DFT results

## amorphous form of InGaZnO₄, O atom (bonded to 2 Ga and 1 Zn; 3.65 Å from the defect) at an O vacancy (charge 0; the missing O was bonded to 1 In and 2 Zn; nearest metals Zn at 1.9 Å, In at 1.9 Å, Zn at 2.3 Å, Ga at 2.8 Å and Ga at 3.0 Å)
r2SCAN results
remark: not checked against measurements; a learned potential made the glass; with the core hole its sign may differ
initial-state oxygen 1s core-electron binding energy minus its mean value in the film without defects: 0.16 eV
defect-induced initial-state shift in the O 1s binding energy of the same atom: 0.04 eV